According to PBEsol on HSE06 geometries, an Al–Sc defect pair (Al_Mg–Sc_Mg) in rock-salt MgO (charge +1, spin 1/2, about C2v symmetry, nucleus: O with 6 Mg at 2.07 to 2.11 Å, 4.73 Å from the atom with the most spin, mean of 2 alike) has an a_iso(¹⁷O) of -18.4 MHz, an electron–nuclear dipolar coupling constant T for ¹⁷O (A∥ = A_iso + 2T) of -0.12 MHz, an electric quadrupole interaction constant eQV_zz/h of O-17 of 0.17 MHz and a local spin population from Voronoi analysis of 0.004 electrons.

At the r²SCAN on HSE06 geometries level, Cu at a substitutional site (Cu_Ge) in diamond-cubic Ge (space group #227) (at the measured lattice, charge -1, spin 1, about C3v symmetry, nucleus: Ge with 4 Ge at 2.44 to 2.45 Å, 3.96 Å from the atom with the most spin, mean of 3 alike) (remark: the ground state is unsure; probably depends on the cell's size; sensitive to the k-mesh; the isotropic part lacks core polarization) shows an a_iso(⁷³Ge) of -2.66 MHz and an anisotropic ⁷³Ge hyperfine coupling constant b (A∥ = a + 2b) of -0.58 MHz.

At the PBEsol (partly with r²SCAN force constants) + T-matrix and Boltzmann transport level, Pt on Ga's site in ZnInGaO4 (space group R3m) (ordered model, charge -1, Pt relaxed off the site, no free-carrier scattering, 1e20 defects/cm³) (remark: the same calculation in r2SCAN missed its lab check on dopants that give free carriers; the defect's scattering is probably a little low; the real, disordered material conducts heat much less well) shows an in-plane (⊥ c) lattice thermal conductivity at room temperature of 17.4 W/(m·K) and a κL ∥ c at room temperature of 13.2 W/(m·K).

At the r²SCAN+rVV10 level, the reaction O-H* + SiH3(NiPr2) → O-SiH3* + HNiPr2 (first ligand exchange) on wurtzite ZnO(10-10), hydroxylated with 3.0 nm⁻² terminal OH, 3.0 nm⁻² bridging OH and 3.0 nm⁻² H2O (1.34 nm² cell) (remark: this method missed its lab check on barriers; a higher saddle may lie on the way; a lower path may exist; the saddle covers only a later part of the step; the saddle may be that of another motion) shows a forward barrier from an intermediate state of 0.24 eV and a transition state energy with respect to the isolated reactants of -0.57 eV.

At the rev-vdW-DF2 level, the band of the O-H stretch of hydrogen-bonded OH bonded to two Al and Ru (the higher in wavenumber of 2 such; one mode per cell) at the reacting site after the step O-H* + RuCp2 → O-Ru(C5H5)* + CpH on hydroxylated α-Al2O3(0001) (15.3 bridging OH/nm²) (1.4 nm² cell) (remark: not checked against measurements; the product may have lower forms) shows a surface-normal component of the infrared intensity per cell of 8.6 km/mol.

According to optB88-vdW//rev-vdW-DF2, the reaction CCHCHCO* → CCHCHC* + O* on Ir(100) (remark: the same calculation in rev-vdW-DF2 missed its lab check) has a forward barrier Ea,fwd, referenced to the adsorbed reactant of 1.13 eV.

According to r²SCAN, a Sc–vacancy defect pair (Sc_Si–V_C) in 4H-SiC (4H polytype, charge +1, on the C site with 4 Si at 1.88 to 1.90 Å and the Si site with 4 C at 1.88 to 1.89 Å, atom: C with 3 Si at 1.84 to 1.85 Å and 1 Sc at 2.17 Å, 2.2 Å from the defect) (remark: the vacancy's electrons may be shared out unevenly) has a ground-state Bader charge of C of -2.62 e and a Bader charge difference Δq of C (defective minus pristine crystal) of 0.11 e.

According to rev-vdW-DF2 on r²SCAN+rVV10 geometries, one Cs atom on a free-standing h-BN sheet, one layer thick, with a 21.8° grain boundary built from 5-7 dislocation cores with N-N bonds (remark: not checked against measurements; from below, a trap on the path costs more to leave) has a top-to-bottom penetration barrier (Eb) from the as-landed adsorbed state of 9.24 eV and a crossing barrier from the lower face to the upper face, with the landed adatom as initial state of 9.23 eV.

According to HSE, a La–Y defect pair (La_Hf–Y_Hf) in monoclinic HfO2 (charge -1, spin 1/2, about C1 symmetry, nucleus: O with 1 Hf at 2.06 Å, 1 O at 2.13 Å, 1 Y at 2.17 Å and 1 La at 2.30 Å, with the most spin) (remark: this charge is never the stable one) has a principal component of A(¹⁷O) with the smallest absolute value of 35.0 MHz, a ¹⁷O principal hyperfine coupling constant (middle by magnitude) of 36.4 MHz, a principal component of A(¹⁷O) with the largest absolute value of -232 MHz and a core-polarization contribution to the ¹⁷O isotropic hyperfine coupling constant of 76.6 MHz.

At the harmonic transition-state theory on rev-vdW-DF2 level, H2O2* → OOH* + H* on Mo(110) precovered with 10.7 O/nm² (1.12 nm² cell) (remark: this method missed its lab check on clean surfaces' barriers; the layer rearranges into a lower form than its reference; a bond is so stretched that an adsorbate may be little more than its pieces; a pose with a barely broken bond is lower; includes a transfer of charge that depends on the cell, and is probably overstated; an adsorbed state may be short-lived; the layer has a lower arrangement that the search missed; only an estimate, as no saddle converged) shows a log₁₀(k_−1/s⁻¹), reverse step, per site with θ = 1 for each reacting adsorbate, T = 300 °C of -5.4.

At the r²SCAN+rVV10 level, Be on Cd's site in wurtzite CdSe (space group P63mc) shows a Q_Bader(Be), q = 0 of 1.64 e.

At the r²SCAN level, the substitutional Al-Ti pair (both on Ru sites) in Ru (space group #194) (96-site supercell, 4.23 Å apart, on lattice sites 4.27 Å apart, sharing 3 host neighbours) shows a relaxation volume difference ΔΩ_rel (pair minus sum of isolated defects) of 0.2 Å^3, a greatest distance moved by a host atom of 0.03 Å, a q_Bader(Al) of 1.99 e, a shortest aluminum-ruthenium distance of 2.66 Å, a distance of the aluminum atom from its nominal lattice position of 0.01 Å and a q_Bader(Ti) of 1.42 e.

At the HSE06 ΔSCF on r²SCAN+rVV10 geometries level, a surface Zr atom (bonded to 6 O, and to O of the adsorbate; 1.3 Å below the adsorbate-free surface's top heavy atom) beside intact adsorbed SiMe3(OEt) on hydroxylated monoclinic ZrO2(-111) surface (4.5 bridging OH/nm²) (coverage 0.75 per nm²) (remark: its lab check passed, but had no case like this; a bond of the surface opens; less sure for a transition metal in a compound) shows a Zr 3d5/2 binding energy shift relative to the substrate peak of 0.46 eV.

According to HISS + transition-state theory with a kT/h prefactor, a Ge dangling bond (backed by two Si and one Ge) near the interface of SiO2 on relaxed Si0.5Ge0.5(001) (0.9 Å into the Si0.5Ge0.5 from interface 1, total charge 0, reaction: Ge-H → H in one of that atom's back bonds) (remark: one path at one site in one model; the same calculation in HSE06 missed its lab check) has a log10 of the zero-point-energy-corrected forward reaction frequency in Hz (s⁻¹) at 125 °C of -9.5 and a log10 of the zero-point-energy-corrected forward reaction frequency in Hz (s⁻¹) at 400 °C of -0.1.

At the r²SCAN level, an added Re atom in a-Ta40W35Si25 (relaxed from the largest voids, mean over sites) (remark: a learned potential made the glass) shows a Bader effective charge of Re at the easiest hop's saddle, positive for electron loss of -1.07 e, a Bader volume of Re at the saddle point of the lowest-barrier hop of 19.4 Å^3, a magnetic moment on Re at the transition state for the lowest-energy-barrier hop of 0 μ_B and a Re nearest-neighbor distance in the transition state of the easiest hop of 2.42 Å.

At the r²SCAN+rVV10//rev-vdW-DF2 level, the reaction ScCp2Cl* + SiH3* → ScCp2* + SiH3Cl* on Sc/Si-terminated ScSi(010) (axes c < a < b) (remark: the same calculation in rev-vdW-DF2 missed its lab check) shows a barrier height from the separately adsorbed reactants of 1.71 eV.